According to DFT-r2SCAN, InAlP2 (P-4m2) with Be on 6.25% of the Al sites (6.8×10²⁰ cm⁻³) (ordered alloy, periodic array of neutral dopants, at the undoped r2SCAN lattice, no spin-orbit coupling) (remark: the same calculation in HSE06 missed its lab check) has a c-axis optical mass m*$_{opt}$ (undoped host, rigid bands, same hole concentration) of 0.747 m0 and a hole optical effective mass perpendicular to c from the rigid bands of the pristine host at equal carrier density of 0.625 m0.

According to r²SCAN+rVV10, the band of the antisymmetric N-C stretch of CH3 bonded to N (the higher in wavenumber of 2 such; 2 modes per cell) at the reacting site after the step N-H* + Hf(NMe2)4 → N-Hf(NMe2)3* + HNMe2 on AlN(10-10) fully covered with Al–NH$_{2}$ and N–H groups (one adsorbate per top-layer Al or N) (supercell cross-section 0.9 nm²) (remark: not checked against measurements; noisy force constants; the product may have lower forms) has a per-cell infrared absorption intensity for light polarized normal to the surface of 17 km/mol.